DFT results

According to PBEsol, a (110)-cut slab of La<sub>2</sub>Ti<sub>2</sub>O<sub>7</sub> (lanthanum dititanate) (film thickness ~12 Å, plane indexed on the ordered lattice, S replacing the outermost O atoms) has an ionisation energy of 6.42 eV.
At the BEEF-vdW level, the (010) surface of In2ZrF6 (C2/m) (11.6 Å film) shows an ionisation energy of 6.76 eV.
According to PBEsol, a (11-20)-oriented surface of KICl<sub>2</sub> (potassium dichloroiodate) (#194) (film 10.0 angstroms in thickness) has an ionisation energy of 5.96 eV.
According to HSE12+SOC, the (0 1 0) Al<sub>2</sub>In<sub>3</sub>NP<sub>4</sub> surface (#8) (film 5.9 angstroms in thickness) has an ionisation energy of 6.00 eV.